First-principles data

According to TASK on r2SCAN geometries, AlSb (F-43m) with Se on 6.25% of the Sb sites (1.1×10²¹ cm⁻³) (periodic array of neutral dopants, at the undoped r2SCAN+rVV10 lattice, no spin-orbit coupling) (remark: not checked against measurements; the mass is rough, as the band is strongly mixed) has a zone-folding-corrected Fermi velocity ratio vF(doped)/vF(undoped band) of 0.93.

At the HSE06 on r2SCAN geometries level, 3C-SiC:O (F-43m, [O] = 3.0×10²¹ cm⁻³, 6.25% of Si sites) (neutral dopant superlattice, r2SCAN cell parameters of the undoped host, mm2 (C2v) symmetry at the dopant, SOC excluded) (remark: not checked against measurements) shows a zone-folding-corrected conduction-band group velocity relative to the undoped band's, at the Fermi level that one electron per dopant would give of 0.87, a Bloch character of the unfolded conduction band at the filling level for one electron per dopant atom of 70 %, a fraction of conduction-band weight on oxygen at the level one electron per dopant would fill to of 7.0 % and a projected weight of the undoped conduction band on the atom to be replaced, at the level one electron per dopant would reach of 4.7 %.

According to HSE06 on r2SCAN geometries, CdTe (F-43m) at a substitutional Li doping level of 4.5×10²⁰ cm⁻³ (Cd-site dopant fraction x = 3.12%) (neutral dopants in a periodic supercell, lattice constants fixed at the undoped r2SCAN+rVV10 values, without SOC) (remark: not checked against measurements) has a zone-folding-corrected Fermi velocity ratio vF(doped)/vF(undoped band) of 0.98, a Bloch character of the unfolded band at the Fermi energy of 98 %, a Li character of the band at the Fermi surface of 0.2 % and a pre-doping band weight on the replaced atom at EF of 0.5 %.

According to LAK on r2SCAN geometries, β-Ga2O3 (C2/m) with Se on 1.11% of the O sites (6.3×10²⁰ cm⁻³) (periodic array of neutral dopants, site beside 3 Ga (1 of them tetrahedral), at the undoped r2SCAN lattice, no spin-orbit coupling) (remark: not checked against measurements) has a zone-folding-corrected conduction-band group velocity relative to the undoped band's, at the Fermi level that one electron per dopant would give of 1.01, a Bloch character of the unfolded conduction band at the filling level for one electron per dopant atom of 97 %, a fraction of conduction-band weight on selenium at the level one electron per dopant would fill to of 0.9 % and a projected weight of the undoped conduction band on the atom to be replaced, at the level one electron per dopant would reach of 0.5 %.